Simulation summary

r2SCAN gives Co4MnY (F-43m) a cell volume per atom of 14 Å3/atom.

r²SCAN+U gives VO2F (Cmm2) a cell volume per atom of 14 Å3/atom.

HSE06 gives PbBi2MgTi2O9 (P3c1) a cell volume per atom of 13 Å3/atom.

r2SCAN predicts that C3Mo2Ti (P63/mmc) has a cell volume per atom of 10 Å3/atom.

r2SCAN gives CaO6Sn2Sr (R3) a cell volume per atom of 14 Å3/atom.

r²SCAN+rVV10 gives Bi2CuI7 (P1) a cell volume per atom of 39 Å3/atom.

PBEsol gives O4Sc7Zr (R3m) a cell volume per atom of 15 Å3/atom.

r2SCAN predicts that CaSc3O2N2 (Cmmm) has a cell volume per atom of 12 Å3/atom.